DFT results

Formula	Space group	Theory	Formation enthalpy [eV/atom]
RuCu3	I4/mmm	HSE06	0.4
LaIr2B2C	I4/mmm	r²SCAN+SOC	-0.6